At the transition-state theory on optB88-vdW//r2SCAN+rVV10 level, the reaction Mo(cht)(CO)3 → C10H7MoO3* + H* (by C-H scission; Mo(cht)(CO)3 = tricarbonyl(cycloheptatriene)molybdenum) at a full inhibitor layer of butanethiol (bound by BuSH → C4H9S* + ½ H2; 6.1 per nm²) on bare W(110) (1.48 nm² cell, gas at 10 Pa) (remark: not checked against measurements; from a constrained structure, not a true saddle; its electronic state is in doubt; the inhibitors move aside, over an unknown barrier; with estimated vibrations) shows a Arrhenius activation energy of the reaction from the adsorbed state (250 °C) of 7.50 eV and a log10 of the rate constant of the reaction from the adsorbed state in s⁻¹ (250 °C) of -62.9. According to transition-state theory on optB88-vdW//r2SCAN+rVV10, the reaction Ru(tmm)(CO)3 → Ru(tmm)(CO)2* + CO* (Ru(tmm)(CO)3 = tricarbonyl(trimethylenemethane)ruthenium) at a full inhibitor layer of butylsilane (bound by SiH3(nBu) → SiC4H10* + H2; 6.3 per nm²), less one molecule per cell, on bare Ru(0001) (1.57 nm² cell, gas at 10 Pa) (remark: not checked against measurements; a higher saddle may lie on the way; a spectator ligand has slipped on or left its metal; from a constrained structure, not a true saddle; other bonds change too; the inhibitors move aside, over an unknown barrier; the reference layer relaxed to a lower form; with estimated vibrations) has a Arrhenius activation energy of the reaction from the adsorbed state (250 °C) of 3.40 eV, a log10 of the rate constant of the reaction from the adsorbed state in s⁻¹ (250 °C) of -20.3, a log10 of the reverse rate constant in s⁻¹ (250 °C) of 10.4 and a log10 of the forward rate per site in s⁻¹, ignoring the reverse reaction (250 °C) of -29.2. According to transition-state theory on rev-vdW-DF2//r2SCAN+rVV10, the reaction O-H* + Ru(tmm)(CO)3 → O-Ru(CO)3(tmm·H)* (Ru(tmm)(CO)3 = tricarbonyl(trimethylenemethane)ruthenium) at a full inhibitor layer of bis(dimethylamino)dimethylsilane (bound by SiMe2(NMe2)2 + H* → SiC4H12N* + C2H7N; 2.0 per nm²), less one molecule per cell, on amorphous MoO₃ with 4.1 × 10¹⁴ OH/cm² (model of Mo native oxide) (1.46 nm² supercell, gas pressure 10 Pa) (remark: not checked against measurements; an unconfirmed saddle; one patch of a glass that a learned potential made; with estimated vibrations) has a Arrhenius activation energy of the reaction from the adsorbed state (250 °C) of 1.29 eV, a log10 of the rate constant of the reaction from the adsorbed state in s⁻¹ (250 °C) of -0.2, a log10 of the reverse rate constant in s⁻¹ (250 °C) of -3.6 and a log10 of the reaction probability per collision (250 °C) of -11.4. According to transition-state theory on rev-vdW-DF2//r2SCAN+rVV10, the reaction [C5H14NSi]* + HfCl4 → Cl* + [C5H14NSi]HfCl3* at a full inhibitor layer of (dimethylamino)trimethylsilane (bound by SiMe3(NMe2) → SiC5H14N* + ½ H2; 1.9 per nm²) on bare cubic-phase TaN(100) with a distortion (1.54 nm² supercell, gas pressure 10 Pa) (remark: not checked against measurements; an upper limit; from a constrained structure, not a true saddle; its electronic state is in doubt; other bonds change too; the ideal slab's distortion is peculiar to this cell; the true top may be higher; with estimated vibrations) has a Arrhenius activation energy of the reaction from the adsorbed state (250 °C) of 3.90 eV, a log10 of the rate constant of the reaction from the adsorbed state in s⁻¹ (250 °C) of -24.4 and a log10 of the reaction probability per collision (250 °C) of -22.3. At the transition-state theory on rev-vdW-DF2//r2SCAN+rVV10 level, the reaction [C4H11O3Si]* + Mo(CO)6 → [C4H11O3Si]Mo(CO)5* + CO at a full inhibitor layer of butyltrihydroxysilane (bound by Si(nBu)(OH)3 → SiC4H11O3* + ½ H2; 5.6 per nm²) on bare TiN(100) slab (1.78 nm² supercell, gas pressure 10 Pa) (remark: not checked against measurements; from a constrained structure, not a true saddle; with estimated vibrations) shows a Arrhenius activation energy of the reaction from the adsorbed state (250 °C) of 6.71 eV, a log10 of the rate constant of the reaction from the adsorbed state in s⁻¹ (250 °C) of -54.0 and a log10 of the reaction probability per collision (250 °C) of -69.0. According to transition-state theory on r2SCAN+rVV10, the reaction O-H* + Y(MeCp)3 → O-Y(MeCp)2* + MeCpH (Y(MeCp)3 = tris(methylcyclopentadienyl)yttrium) at a full inhibitor layer of butanethiol (bound by BuSH + OH* → C4H9S* + H2O; 3.3 per nm²), less one molecule per cell, on a-HfO₂ (6.7 OH/nm²) (1.19 nm² supercell, gas pressure 10 Pa) (remark: not checked against measurements; an unconfirmed saddle; one patch of a glass that a learned potential made; with estimated vibrations) has a Arrhenius activation energy of the reaction from the adsorbed state (250 °C) of 0.82 eV, a log10 of the prefactor of the reaction from the adsorbed state in s⁻¹ (250 °C) of 13.1, a log10 of the rate constant of the reaction from the adsorbed state in s⁻¹ (250 °C) of 5.2, a log10 of the reverse rate constant in s⁻¹ (250 °C) of 7.9 and a log10 of the reaction probability per collision (250 °C) of -1.1. According to transition-state theory on optB88-vdW//r2SCAN+rVV10, the reaction MoO2Cl2 → MoO2Cl* + Cl* at a full inhibitor layer of aniline (bound by aniline → C6H6N* + H*; 3.6 per nm²) on unpassivated (111)-oriented CoSi₂ with a terminal Si-Co-Si trilayer (1.10 nm² supercell, gas pressure 10 Pa) (remark: not checked against measurements; from a constrained structure, not a true saddle; the inhibitors move aside, over an unknown barrier; the top may be a constrained point on the way into the layer; with estimated vibrations) has a Arrhenius activation energy of the reaction from the adsorbed state (400 °C) of 0.85 eV, a log10 of the rate constant of the reaction from the adsorbed state in s⁻¹ (400 °C) of 5.8, a log10 of the reverse rate constant in s⁻¹ (400 °C) of 1.8 and a log10 of the reaction probability per collision (400 °C) of -8.0. According to transition-state theory on ωB97M-V//r2SCAN+rVV10, the reaction [C7H17NO2Si]H* + Ru(EtCp)2 → [C7H17NO2Si]Ru(EtCp)* + EtCpH (Ru(EtCp)2 = bis(ethylcyclopentadienyl)ruthenium) at a full inhibitor layer of (3-aminopropyl)triethoxysilane (bound by APTES + H* → SiC7H18NO2* + C2H6O; 1.4 per nm²) on a-SiO₂ (4.1 OH/nm²) (1.45 nm² supercell, gas pressure 10 Pa) (remark: not checked against measurements; an unconfirmed saddle; one patch of a glass that a learned potential made; the slab has a lower form; with estimated vibrations) has a Arrhenius activation energy of the reaction from the adsorbed state (250 °C) of 3.14 eV, a log10 of the reverse rate constant in s⁻¹ (250 °C) of 9.0 and a log10 of the reaction probability per collision (250 °C) of -29.0.